{"compound": "hexagonal Pd2ZrAg", "space_group": "P63/mmc, #194", "method": "vdW-DF-cx", "density of states N(E) averaged over approximately EF ± 0.2 eV [states/eV per atom]": 0.491}
{"compound": "Ir3AlB", "space_group": "R-3m", "method": "BEEF-vdW", "density of states N(E) averaged over approximately EF ± 0.2 eV [states/eV per atom]": 0.601}